Simulation summary

formula & symmetry & system & theory & remark & result \\
\hline
HfF$_4$ bulk & C2/c & etch reaction HfF4(s) + H2(g) → HfHF3(g) + HF(g) & r²SCAN+rVV10 & - & overall reaction energy per removed atom 4.88 eV \\
α-Si3N4 & P31c & Au on Si's site, on the 6c site with 4 N neighbours at a mean 1.74 Å & HSE06 & spin-orbit coupling matters here, and is left out; less sure for a partly filled d or f shell; the host's gap may be too narrow & transition level ε(+/0) measured from the VBM 0.58 eV; transition level ε(+/0) measured down from the CBM 5.55 eV; transition level ε(0/−) measured from the VBM 1.73 eV; transition level ε(0/−) measured down from the CBM 4.40 eV; transition level ε(−/2−) measured from the VBM 2.74 eV; transition level ε(−/2−) measured down from the CBM 3.39 eV \\
reactant complex of the gas-phase abstraction Ru(EtCp)(dmpd) + H → Ru(CH3C(CH2)CHC(CH2)CH2)(EtCp) + H2 & - & doublet; dmpd: 2,4-dimethylpentadienyl & PW6B95-D3(BJ)//ωB97X-D3(BJ) & not checked against measurements & 298 K enthalpy referenced to the isolated reactants -78.3 kJ mol⁻¹ \\
Cu(acac)2 adsorbed on α-cristobalite SiO2(101) with 4.9 single silanols per nm² & - & molecular adsorption, coverage 0.61 nm⁻² & ωB97M-V//r²SCAN+rVV10 & the same calculation in r2SCAN+rVV10 missed its lab check & adsorption energy, negative when adsorption is favourable -1.63 eV \\
regular Al-O bond near the interface of Al2O3 on Al0.25Ga0.75N(0001) & - & 1.6 Å into the amorphous Al2O3 from interface 1, the Ga face, (0001), of Al0.25Ga0.75N against Al2O3, total charge 0, reaction: Al-O + H2 → Al-H + H-O & RPBE + transition-state theory with a kT/h prefactor & one path at one site in one model; not checked against measurements & log10 of the ZPE-corrected forward rate constant in s⁻¹ at 125 °C 6.9; log10 of the ZPE-corrected forward rate constant in s⁻¹ at 400 °C 9.6 \\
Ga-Zn-O in the amorphous phase (Ga:Zn at. ratio 1:5) & - & Zn atom (bonded to 4 O; 3.75 Å from the defect) at an O vacancy (charge 0; the missing O was bonded to 4 Zn; nearest metals Zn at 1.6 Å, Zn at 1.7 Å, Zn at 1.7 Å, Zn at 1.9 Å and Zn at 3.7 Å) & HSE06 on r²SCAN geometries & such values missed their lab check; a learned potential made the glass & nuclear quadrupole coupling constant C_Q of ⁶⁷Zn -16.0 MHz \\
the gas-phase reaction Hf(CH3O)(MeCp)2(CH3) + HOSiH2OSiH2OH → Hf(OSiH2OSiH2OH)(CH3O)(MeCp)2 + CH4 & - & second reactant: a molecular model of a pair of neighbouring silanols; surface modeled: silica & r²SCAN-D4//ωB97X-D3(BJ) & not checked against measurements; a proton relay through the neighboring OH wasn't searched, and can be far lower & activation enthalpy at 298 K relative to the separated reactants on the singlet surface -5.0 kJ mol⁻¹ \\
(Zn, Zr)-codoped w-GaN with Zn on 16.7% and Zr on 16.7% of cation sites & - & zero stress, one Ga$_{32}$Zn$_8$Zr$_8$N$_{48}$ special quasirandom structure (SQS), single-domain & LDA & not checked against measurements & e33 piezoelectric coefficient 1.95 C m⁻²; e31 piezoelectric coefficient -0.57 C m⁻²; e15 piezoelectric coefficient -0.31 C m⁻²; e31,f -1.45 C m⁻² \\
amorphous HfO$_2$ with no terminating surface groups & - & MoCl5 adsorbed on a full inhibitor layer of aniline (bound by aniline → C6H6N* + H*; 1.7 per nm²), less one molecule per cell,, cell footprint 1.19 nm² & transition-state theory on HSE06-D3(BJ)//r²SCAN+rVV10 & not checked against measurements; one patch of a glass that a learned potential made; the reference layer relaxed to a lower form; with estimated vibrations & k$_B$ T² d ln k$_{des}$/dT for molecular desorption at 400 °C 3.57 eV; log10 k$_{des}$ (k$_{des}$ in s⁻¹) for desorption of the intact molecule at 250 °C -17.6; log10 k$_{des}$ (k$_{des}$ in s⁻¹) for desorption of the intact molecule at 400 °C -9.9; log10 k$_{des}$ (k$_{des}$ in s⁻¹) for desorption of the intact molecule at 550 °C -5.1 \\
gaseous GeCl2(OMe2) & - & - & PBE0-D3(BJ) & - & μ 4.85 D; HOMO energy, E$_{HOMO}$ -7.34 eV; calculated HOMO/LUMO gap, ΔE$_H$-L 6.20 eV; zero-point vibrational correction 221.5 kJ mol⁻¹; molar entropy under standard conditions of pressure, 298 K 413 J/(mol K); harmonic frequency of the strongest IR band 343 cm-1 \\
molybdenum disilicide (MoSi$_2$) & I4/mmm & Cu$_\text{i}$ diffusion & r2SCAN & - & Bader charge of Cu in the lowest-energy configuration -1.85 e; magnetic moment of the copper atom in the minimum-energy configuration 0.0 μ_B; relaxation volume in the lowest-energy state 16.8 Å3; shortest Cu-Si distance in the lowest-energy state 2.09 Å; shortest Cu-Mo distance in the lowest-energy state 2.58 Å \\
amorphous In-Ga-Zn oxide (In:Ga:Zn = 3:1:1) & - & O atom (bonded to 1 In and 2 Ga at 1.80 to 2.11 Å), defect-free, quenched sample 3 & LAK on r²SCAN geometries & such values missed their lab check; a learned potential made the glass & oxygen-17 quadrupolar coupling C_Q 3.61 MHz \\
amorphous 1:3:2 indium-gallium-zinc oxide & - & O atom (bonded to 1 Ga and 2 Zn at 1.81 to 1.92 Å), sample 5, generated by quenching, no defect introduced & HSE06 on r²SCAN geometries & such values missed their lab check; a learned potential made the glass & oxygen-17 quadrupolar coupling C_Q 3.92 MHz \\
IGZO (InGaZnO$_4$) & P2/m & Mg$_\text{Zn}$-W$_\text{In}$ pair, Ga and Zn ordered in rows, charge +3, on the In site with 6 O at 2.15 to 2.21 Å, atom: O with 1 W at 1.88 Å, 1 Mg at 2.09 Å and 1 In at 2.32 Å, 1.9 Å from the defect & HSE06 ΔSCF on r²SCAN geometries & such values missed their lab check & ΔE$_B$(O 1s) relative to the same site in the perfect lattice 1.67 eV; O 1s XPS chemical shift vs. the mean of all oxygen sites in the defect-free crystal 1.43 eV \\
CH$_2$OH(ads) on Ru(10$\bar{1}$1) & - & - & RPBE//rev-vdW-DF2 & the same calculation in rev-vdW-DF2 missed its lab check & formation energy E$_f$ with respect to gaseous CH$_4$, H$_2$O and H$_2$ 1.49 eV \\
rhombohedral perovskite lanthanum aluminate & - & Pt$_\text{Al}$ & HSE06 & this charge state isn't settled & d$_{NN}$(Pt–O) at q = -3 1.93 Å; off-center displacement of Pt (charge state -3) 1.06 Å \\
gaseous BaBr & - & name: barium monobromide & ωB97M-V//ωB97X-D3(BJ) & - & Ba 6s contribution to the orbital from which the electron is removed in vertical ionisation 88 %; hole-orbital weight outside the occupied free-atom shells (vertical ionization) 10 %; RMS radius of the vertically ionized orbital 2.7 Å \\
gaseous SbMe2(tBu) & - & - & PBE0-D3(BJ) & - & μ 0.76 D; HOMO energy, E$_{HOMO}$ -6.21 eV; calculated HOMO/LUMO gap, ΔE$_H$-L 5.96 eV; zero-point vibrational correction 507.7 kJ mol⁻¹; molar entropy under standard conditions of pressure, 298 K 439 J/(mol K); harmonic frequency of the strongest IR band 3014 cm-1 \\
unsupported 6-cation-layer Hf$_{0.5}$Zr$_{0.5}$O$_2$ (010) slab cleaved from the monoclinic P21/c phase & - & 1 HCl adsorbed on each side of the slab per 27 Å² cell, alternating Hf and Zr cation planes & r²SCAN+rVV10 & not checked against measurements; sensitive to the arrangement of H; the k-mesh can miss a band edge & bulk-based electron affinity of the surface with the higher vacuum level 4.10 eV; electron affinity from the bulk CBM at the surface with the lower vacuum level 4.07 eV \\
unpassivated Pt(111) surface & - & reaction Mo(CO)6 → Mo(CO)5* + CO* (dissociative adsorption), cell cross-section 1.07 nm² parallel to the surface & transition-state theory on RPBE//r²SCAN+rVV10 & r2SCAN+rVV10 missed its lab check on barriers; its electronic state is in doubt & log k (base 10, s⁻¹) referenced to the adsorbed state, T = 100 °C 11.7; log k (base 10, s⁻¹) referenced to the adsorbed state, T = 200 °C 12.0; log k (base 10, s⁻¹) referenced to the adsorbed state, T = 300 °C 12.1; log k (base 10, s⁻¹) referenced to the adsorbed state, T = 400 °C 12.2 \\
otherwise H-covered Si(001)-2×1 & - & reaction SiH3CH3(g) → SiH2CH3* + H* (dissociative adsorption) at the two atoms of one dimer (bare Ge and bare Ge), 2.36 nm² cell & r²SCAN+rVV10 & - & ZPE correction to the activation barrier, relative to the adsorbed state -0.04 eV; ZPE correction to the transition state energy, referenced to the separated reactants -0.01 eV; ZPE shift of the initial-state adsorption energy (before reaction) 0.02 eV; ZPE(product) − ZPE(separated reactants) 0.03 eV \\
H$_3$O⁺-mediated Ga–As bond hydrolysis in Ga(OH)$_2$(H$_2$O)–AsH$_2$ (GaAs cluster model) in aqueous solution & - & 4 additional explicit water molecules, 1 M etchant, hydrolysis & LC-ωPBE-D3(BJ)/SMD//B3LYP-D4 & this method missed its lab check; includes the metal's uptake of water; the metal may hold too few waters & relative Gibbs energy of the pre-reactive complex (25 °C, separated reactants as zero) -27.4 kJ mol⁻¹; Gibbs energy of the first transition state relative to the separated reactants (3 H transfers, 25 °C) 34.5 kJ/mol; free energy ΔG of the uncleaved intermediate (no group other than water added to the metal) measured from the separate reactants at 25 °C -2.1 kJ mol⁻¹; Gibbs energy ΔG of the post-reactive complex relative to the reactants at infinite separation (25 °C) -5.0 kJ mol⁻¹ \\
otherwise hydrogen-terminated Si(110) surface & - & band of the Si-H stretch of SiH bonded to three Si (3 modes per cell) at the reacting site before the step Cl* + H* → HCl(g) (at two bonded surface atoms (Si-Cl and Si-H)), cell covering 1.3 square nanometres & rev-vdW-DF2 & - & ⟨d⟩ of the stretching bonds 1.504 Å \\
clean (111) facet of Cu & - & reaction HfCl4 → HfCl3* + Cl* at a full inhibitor layer of 3-hexyne (bound by hexyne → C6H9* + ½ H2; 2.7 per nm²), cell footprint 1.48 nm² & optB88-vdW//r²SCAN+rVV10 & not checked against measurements; the inhibitors move aside, over an unknown barrier & ΔE$_{TS}$ (vs. separated reactants) -0.44 eV; activation barrier relative to the adsorbed state 0.45 eV; change in transition-state energy due to the inhibitor (inhibited − uninhibited, most favorable site on each) 0.26 eV; reaction energy before product desorption, relative to the separated reactants -0.53 eV \\
Gd/F co-substituted tetragonal ZrO$_2$ of space group P42/nmc, with Gd on 12.5% of cation sites and F on 6.25% of anion sites & - & 0 GPa, Zr$_{28}$Gd$_4$O$_{60}$F$_4$ quasirandom supercell, single configuration & r²SCAN+rVV10 & - & average AIM (Bader) charge of Gd 2.23 e; average AIM (Bader) charge of Zr 2.70 e; average AIM (Bader) charge of O -1.35 e; average AIM (Bader) charge of F -0.81 e \\
gaseous germanium tetrabromide (GeBr4) & - & Br atom (bonded to Ge; one of 4 alike), isolated gas-phase molecule & r²SCAN on r²SCAN+rVV10 geometries & - & Br Bader charge (ground state) -0.38 e; Bader atomic charge q(Br) in the core-hole final state, hole charge counted 0.22 e \\
polar o-HfO$_2$ with 6.25% of the cations replaced by Pb and 3.12% of the O sites left vacant as compensation & - & unstressed, a single quasi-random Hf$_{30}$Pb$_2$O$_{62}$ supercell, uniform P reversal in which polar and spacer layers trade places & r²SCAN+rVV10 & - & mean anion shift relative to the cation sublattice 0.528 Å; average effective charge carried by an anion during switching -1.94 e \\
Si DB with Si_2O backbonding near the HfSiO$_4$/Si(001) interface & - & 0.7 Å into the Si from interface 1, the upper (001) face of Si against HfSiO4, Fermi level at the VBM of Si, against H2 molecules & r2SCAN & one site in one model; not checked against measurements & formation energy relative to the H-passivated site (q = +1) 1.18 eV; formation energy relative to the H-passivated site (q = 0) 1.23 eV; formation energy relative to the H-passivated site (q = -1) 2.03 eV \\
TiTaN$_2$ & I4$_1$/amd & vacancy-assisted Ru migration, atomically ordered alloy, impurity substituting for nitrogen and paired with a vacant nitrogen site & PBEsol on r²SCAN geometries & not checked against measurements & solute–vacancy binding energy (positive = attractive) 0.77 eV \\
reaction SiH3Cl* → SiH2Cl* + H* on Si-terminated CoSi2(111) precovered with 5.4 SiCl per nm² & - & 1.12 nm² of surface per periodic cell & r²SCAN+rVV10//rev-vdW-DF2 & not checked against measurements & ΔE$_{rxn}$ (species adsorbed separately) -0.96 eV \\
Yb-substituted AlN in the zinc blende structure, with an Yb cation site fraction of 16.7% & - & 0 GPa, Al$_{40}$Yb$_8$N$_{48}$ quasirandom supercell, single configuration & r²SCAN+rVV10 & - & average AIM (Bader) charge of Al 2.48 e; average AIM (Bader) charge of Yb 1.89 e; average AIM (Bader) charge of N -2.38 e \\
polar o-HfO$_2$ with 12.5% of the cations replaced by Al and 3.12% of the O sites left vacant as compensation & - & (001) film, -2% biaxial strain, one Hf$_{28}$Al$_4$O$_{62}$ SQS & LDA & not checked against measurements; a more distorted form of the stress-free polar phase is lower & calculated E$_{gap}$ (counting any defect levels) 3.70 eV \\